NbWO₄ (Pm, monoclinic) by DFT (LDA) (remark: doubtful: it includes the strain energy of another functional's geometry) -> energy of mixing from NbO2 and WO2 in the R3m structure -9.640 meV/atom